formula; space group; method; remark; energy relative to the P63/mmc phase [meV per atom]
IrSn; R-3m; HSEsol; doubtful: it includes the strain energy of another functional's geometry; 316.5